Formula & Symmetry & Case & Method & Remark & Top optical phonon [cm-1] \\
\hline
RuAsSe & P21/c & in the FeAsSe lattice & r2SCAN & without LO-TO splitting & 370 \\
HgZnSn2Sb4 & I-4 & +4.5% shear strain between [110] and [001] & PET-OMat-S (machine-learned potential) & without LO-TO splitting & 175 \\
PdTe2 & Pnnm & - & r2SCAN & without LO-TO splitting & 145 \\
hcp Ag & - & +2% biaxial strain in (11-20), no Poisson relaxation & HSEsol & without LO-TO splitting & 156 \\
Na3Sr3AsSb2 & P-62m & P = 4.5 GPa & PET-OMat-S (machine-learned potential) & without LO-TO splitting & 228 \\
LaAl2Sb & P4/mmm & - & HSE06 & without LO-TO splitting & 231 \\
RbNaCdSe2 & I-4m2 & - & PBEsol & without LO-TO splitting & 239 \\
γ′-TiNi3 & - & - & PBEsol & without LO-TO splitting & 280 \\
HfPdGa2 & P4/mmm & - & r2SCAN & without LO-TO splitting & 216 \\
Pd2In3 & P-3m1 & -0.8% biaxial strain in the (0001) plane & r2SCAN & doubtful: the k-mesh, or the interpolation on it, may be too coarse; without LO-TO splitting & 177 \\
Mn2FePb & F-43m & - & HSE03 & not the ground state; without LO-TO splitting & 165 \\
BeCd3SeTe3 & P3m1 & - & PET-OMAD-S+D3(BJ) (machine-learned potential) & without LO-TO splitting & 463 \\
Ni6InSb & P-6m2 & - & PET-OMat-S (machine-learned potential) & without LO-TO splitting & 261 \\
AgTaF6 & R-3m & - & r2SCAN & without LO-TO splitting & 697 \\
MgZr2In & Fm-3m & - & PBEsol & without LO-TO splitting & 250 \\
NaLaHgBr6 & P312 & P = 1 GPa & SevenNet-0 (machine-learned potential) & without LO-TO splitting & 148 \\